Calculated properties

WIr3O8 (Immm)
functional: optB86b-vdW
remark: doubtful: it includes the strain energy of another functional's geometry
mixing energy relative to IrO2 and WO2 in the P42/mnm structure: -19.31 meV/atom